Computed values

Q: What does SG4 give for Cd₂Zn₂S₃Te in R3m?
A: The computed band gap is 0.00 eV.

Task: estimate the r2SCAN result for InGaSSe in Pmn2₁ (remark: doubtful: it relaxed to a cell whose proportions differ from the given one's by over 8%).
Answer: hole mass (harmonic mean over directions) 0.696 m_e, shear modulus (Hill average) 18.57 GPa, Young's modulus (Hill average) 44.34 GPa, Poisson's ratio (Hill average) 0.194, longitudinal speed of sound in a polycrystal 3.147 km/s and transverse speed of sound in a polycrystal 1.939 km/s

Q: What does PBEsol give for MgLu₃O in Pm-3m?
A: The volume is 20.1 Å³/atom.

Q: What does LDA give for MgMn₅SSe₅ in Cm (at the lattice parameters of Ca₅MgSSe₅)?
A: The magnetic moment is 2.08 μB/atom.